{"formula": "(1 0 0)-oriented intermetallic NbWMo4 surface", "sg": "Cmm2, #35", "case": "film thickness 6.3 Å", "xc": "PET-MAD-S 1.6 (machine-learned potential)", "γ_surf [J/m2]": 3.40}
{"formula": "InAlAsSb", "sg": "R3m", "case": "Zn substituting for Al, 1 in 7", "xc": "DFT (PBEsol)", "substitutional energy [eV]": 0.75}
{"formula": "BaPbCl4", "sg": "P4/mmm", "case": "(101) surface, 12.2 Å film", "xc": "v2-sregTM", "calculated smallest valence-to-conduction band gap at the same k-point [eV]": 3.644}
{"formula": "VSbO5", "sg": "C2/c, #15", "case": "Bi_Sb, 1 out of 4", "xc": "r2SCAN meta-GGA", "unit-cell edge length a [angstrom]": 7.146, "b-axis lattice constant [angstrom]": 8.695, "cell length c [angstrom]": 7.269, "⟨dNN⟩ (dopant site, 6-fold coordination) [angstrom]": 2.093, "relative change in mean atomic volume [%]": 2.177}
{"formula": "ordered Al0.5Ga0.5P0.25Sb0.75", "sg": "Amm2, #38", "xc": "r2SCAN meta-GGA", "enthalpy of formation [eV/atom]": -0.28}
{"formula": "intermetallic TiNi7", "sg": "P-6m2, #187", "xc": "HSE06 hybrid DFT", "average DOS within approximately ±0.4 eV of the Fermi level [states/eV per atom]": 0.363, "degree of spin polarisation around EF [%]": -30.79, "max. atomic spin moment ms [Bohr magnetons]": 0.987}
{"formula": "B2 VRu", "sg": "Pm-3m, #221", "case": "Ge_V, 25% Ge-doped", "xc": "LDA (VWN)", "average DOS within approximately ±0.4 eV of the Fermi level [states/eV per atom]": 1.446, "degree of spin polarisation around EF [%]": 7.40, "total spin moment per cell [Bohr magnetons]": 0.503, "max. atomic spin moment ms [Bohr magnetons]": 0.155}
{"formula": "Ta2W3Si10 (tantalum tungsten silicide)", "sg": "C2/m, #12", "xc": "DFT (PBEsol)", "volume per atom [Å³/atom]": 13.8}
{"formula": "TiVC (titanium vanadium carbide)", "sg": "I-4m2, #119", "case": "Va_C[0] (next to 2 Ti and 4 V), relative to the pure elements, supercell of 30 atoms", "xc": "HSE06 hybrid DFT", "remark": "doubtful: it includes the strain energy of another functional's geometry", "defect formation energy [eV]": 2.68}
{"formula": "intermetallic IrCo6Ni5", "sg": "Immm, #71", "xc": "r2SCAN meta-GGA", "volume per atom [Å³/atom]": 11.0}
{"formula": "Sr2Cu4ZnSi3 (strontium copper zinc silicide)", "sg": "C222, #21", "case": "Ge_Si (4-fold site), 1 out of 9", "xc": "DFT (PBEsol)", "average DOS within approximately ±0.4 eV of the Fermi level [states/eV per atom]": 0.405}
{"formula": "(11-20)-oriented NiAs-type MgTe surface", "sg": "P6_3/mmc, #194", "case": "film thickness 12.5 Å", "xc": "r2SCAN meta-GGA", "ionization potential (IP) [eV]": 5.95}
{"formula": "(1 1 0)-oriented intermetallic MgAu2Bi surface", "sg": "P4/mmm, #123", "case": "film thickness 4.8 Å", "xc": "r2SCAN meta-GGA", "mean nearest-neighbour distance [angstrom]": 2.811, "film thickness measured between the outermost atomic centers [angstrom]": 2.747, "shortest interatomic distance d_min [angstrom]": 2.744}
{"formula": "intermetallic TiMnRuAl", "sg": "F-43m, #216", "case": "Mo_Mn, 1 out of 8", "xc": "r2SCAN+rVV10", "remark": "doubtful: it includes the strain energy of another functional's geometry", "substitutional energy [eV]": 0.14}
{"formula": "Ca2HfPbO6 (calcium hafnium lead oxide)", "sg": "P2_1/c, #14", "case": "F_O (site 1 of 3), 1 out of 24", "xc": "HSE06 hybrid DFT", "calculated maximum bandgap in the neighbourhood of the Fermi energy [eV]": 2.504, "calculated highest occupied to lowest unoccupied eigenvalue gap [eV]": 0.000}
{"formula": "CdSbO3", "sg": "R3, #146", "case": "Vac_Cd[0] (site 2 of 2), relative to the pure elements, supercell of 30 atoms", "xc": "DFT (PBEsol)", "defect formation energy [eV]": 1.22}
{"formula": "α-Ti", "sg": "P6_3/mmc, #194", "xc": "r2SCAN+rVV10", "average DOS within approximately ±0.4 eV of the Fermi level [states/eV per atom]": 1.150}
{"formula": "RuB (ruthenium boride)", "sg": "P-6m2, #187", "case": "Sb_Ru, 1 out of 18", "xc": "r2SCAN meta-GGA", "average DOS within approximately ±0.4 eV of the Fermi level [states/eV per atom]": 0.272}
{"formula": "(0 1 0)-oriented HgSbTeI surface", "sg": "Cm, #8", "case": "film thickness 4.2 Å", "xc": "DFT-LDA", "remark": "doubtful: it includes the strain energy of another functional's geometry", "γ_surf [J/m2]": 0.29}
{"formula": "intermetallic CuAu5Sn4", "case": "film with its surfaces parallel to the (110) planes, approximately 12 Å thick, with Si on the outermost Sn sites", "xc": "DFT (PBEsol)", "mean nearest-neighbour distance [angstrom]": 2.566, "thickness between the outermost atoms [angstrom]": 9.771, "nearest-neighbour separation between a substitutional atom and the host film [angstrom]": 2.395}
{"formula": "CaLa2RuO6 (calcium lanthanum ruthenium oxide)", "sg": "P2_1/c, #14", "xc": "r2SCAN meta-GGA", "max. atomic spin moment ms [Bohr magnetons]": 1.308}
{"formula": "PbTe2 (lead telluride)", "sg": "Pa-3, #205", "case": "(0 0 1)-oriented surface, film thickness 7.6 Å", "xc": "r2SCAN meta-GGA", "electron affinity (EA) [eV]": 3.42}
{"formula": "ordered Ta0.75Nb1.25C", "sg": "P3m1, #156", "case": "W_Ta (site 1 of 3), 1 out of 12", "xc": "r2SCAN+rVV10+SOC", "average DOS within approximately ±0.4 eV of the Fermi level [states/eV per atom]": 0.329}
{"formula": "PtNi2B", "sg": "Cmcm", "case": "(001) surface, 10.5 Å film", "xc": "PET-OMat-S (machine-learned potential)", "γ_surf [J/m2]": 1.79}